First-principles data

Q: What does MS-B86bl give for Cu1 V3 Zn1 (#107)?
A: The volume is 13.1 Å^3/atom.

Task: estimate the GGA-PBEsol result for Al1 N3 Sc2 (#71) (2 GPa).
Answer: a-axis length 3.050 Å, length of lattice vector b 4.398 Å, cell length c 9.121 Å, density 4.313 g/cm3, average nearest-neighbor distance 2.120 Å and shortest N–X distance (X in the first shell) 2.087 Å

Task: estimate the GGA-PBEsol result for MgCdSSe (P3m1) (at 3 GPa).
Answer: volume change -4.810 %

Q: What does GGA-PBEsol give for Ac2 As1 Br1 H2 (#164)?
A: The highest zone-center phonon frequency of the computed cell is 991.1 1/cm.